Computed values

crystal; symmetry; theory; incompressibility [GPa]
Sc8SiSe4S3; R-3m; r2SCAN; 91
BaMgGeS4; P21/m; r2SCAN+rVV10; 38
BaPd2O3; I41/amd; r2SCAN; 108
HfTi2Nb; P4/mmm; r2SCAN; 115
Ca3Bi2; P-3m1; r2SCAN+rVV10; 29
HgCd3Se4; Pmn21; r2SCAN+rVV10; 54
Ag2CuFeO4; P2/m; r2SCAN+U; 149
La2IrZn3; Cm; r2SCAN; 73